Formula, Case, Method, Shortest bond from adsorbate N to surface Ir [Å]
"HNMe2 adsorbed on Ir(111), with a quarter layer of O in fcc hollows (2×2)", "molecular adsorption, coverage 0.98 nm⁻²", vdW-DF2, 2.34